r²SCAN gives the (111) surface of Ru3Sb (Pm-3m) (6.8 Å film) (remark: doubtful: it includes the strain energy of another functional's geometry) a surface energy of 1.20 J/m^2.

revPBE predicts that the (001) surface plane of Cu$_{3}$Ni$_{2}$ (Immm) (thickness t = 6.2 Å) (remark: doubtful: it includes the strain energy of another functional's geometry) has a surface energy of 1.47 J/m^2.

rev-vdW-DF2 gives the (11-20) surface of Re3N (P-6m2) (8.4 Å film) (remark: doubtful: it includes the strain energy of another functional's geometry) a surface energy of 4.18 J/m^2.

GGA-PBE gives the (110) surface of rock-salt CsCl (Fm-3m) (14.6 Å film) (remark: doubtful: it includes the strain energy of another functional's geometry) a surface energy of 0.18 J/m^2.

GGA-PBE predicts that the (100) surface plane of GeRh (Pnma) (thickness t = 11.3 Å) (remark: doubtful: it includes the strain energy of another functional's geometry) has a surface energy of 1.92 J/m^2.

r²SCAN predicts that the (101) surface plane of CuTh$_{2}$ (I4/mcm) (thickness t = 4.4 Å) has a surface energy of 1.26 J/m^2.

PET-OMAD-S (machine-learned potential) gives the (0001) surface plane of D019 InTi$_{3}$ (P6$_{3}$/mmc) (thickness t = 7.1 Å) a surface energy of 1.75 J/m^2.

MEAM (force field) predicts that the (010) surface plane of Al$_{3}$CoNi$_{2}$ (P2$_{1}$/m) (thickness t = 8.0 Å) has a surface energy of 1.46 J/m^2.

SCAN gives the (11-20) surface plane of Al$_{2}$GaInP$_{4}$ (P3m1) (thickness t = 5.9 Å) (remark: doubtful: it includes the strain energy of another functional's geometry) a surface energy of 0.86 J/m^2.

r²SCAN predicts that the (100) surface plane of AgInS$_{2}$ (Pna2$_{1}$) (thickness t = 10.5 Å) has a surface energy of 0.44 J/m^2.

SevenNet-l3i5 (machine-learned potential) predicts that the (111) surface plane of L12 Pd$_{3}$Ti (thickness t = 4.5 Å) has a surface energy of 1.08 J/m^2.

DFT-LDA gives the (010) surface plane of GeSiTi (Fdd2) (thickness t = 6.4 Å) a surface energy of 2.06 J/m^2.

r²SCAN predicts that the (010) surface plane of TiSi2-type Ge$_{2}$Ti (thickness t = 10.7 Å) has a surface energy of 1.33 J/m^2.

PET-OMat-S (machine-learned potential) gives the (100) surface plane of ε-Ag$_{3}$Sn (thickness t = 4.8 Å) a surface energy of 0.54 J/m^2.

DFT-LDA predicts that the (11-20) surface of PbGe (R-3m) (5.1 Å film) has a surface energy of 0.46 J/m^2.

EAM (force field) predicts that the (11-20) surface plane of AgAl$_{3}$Cu (P3m1) (thickness t = 4.2 Å) has a surface energy of 1.00 J/m^2.